Simulation summary

Task: estimate the PBEsol+SOC result for ZrWCoSi2 (space group I-4m2) (+3% biaxial strain in the (110) plane).
Answer: N(E) within ~0.2 eV of E<sub>F</sub> 0.909 states/eV per atom, highest spin magnetic moment among all atomic sites 1.053 Bohr magnetons and maximum absolute m<sub>orb</sub> over all atomic sites 0.049 Bohr magnetons

Q: What does HSE06 hybrid DFT give for NaBaSF (space group P4/nmm, No. 129)?
A: The theoretical minimum vertical band gap is 4.357 eV.

Q: What does DFT-LDA give for NbNiCo4 (space group F-43m)?
A: The N(E) within ~0.2 eV of E<sub>F</sub> is 1.829 states/eV per atom, the spin polarization P close to the Fermi level is -61.54 % and the highest spin magnetic moment among all atomic sites is 0.783 Bohr magnetons.

Q: What does SOGGA give for ordered In<sub>0.8</sub>Al<sub>0.2</sub>As<sub>0.4</sub>Sb<sub>0.6</sub> (space group Imm2, No. 44)?
A: The mean atomic volume is 30.5 Å³/atom.